Formula & Symmetry & Case & Method & Computed E$_g$ [eV] & measured \\
\hline
Zn$_2$Y & Fd$\bar{3}$m & constrained to the HfZn$_2$ lattice & LDA & 0.00 & - \\
HfTi$_4$CN$_4$ & R3m & -2.25% equibiaxial strain in (0001) & PBEsol & 0.00 & - \\
Ti$_3$SrBa$_2$O$_9$ & Cmmm & pressure: 10 GPa & GLLB-SC & 3.93 & - \\
GeSiN2O & P21 & -1.5% biaxial strain in the (010) plane & r2SCAN & 4.54 & - \\
KYCo2O6 & P4/mmm & - & PBEsol & 0.00 & - \\
GeSi$_2$N$_4$ & P2$_1$/m & uniaxial [001] strain of -0.5% & HSE06@PBE & 5.03 & - \\
hafnium(IV) oxide & P4$_2$/nmc & uniaxial [001] strain of +1% & HSE06@PBE & 6.49 & unstrained HfO2 (phase not stated): band gap 5.8 eV (approximate) \\
Sn2Ge2SSe3 & Pm & - & LAK & 1.25 & - \\